Crystal  Symmetry  Theory  Remark  Alloy formation enthalpy from the I4/mmm parent compounds Cs$_2$TaBr$_4$I$_2$ and K$_2$TaBr$_4$I$_2$ [meV per atom]
tetragonal CsKTaBr$_4$I$_2$  I$\bar{4}$m2, no. 119  vdW-DF2  doubtful: the cell and its end members may not have kept one structure  5.475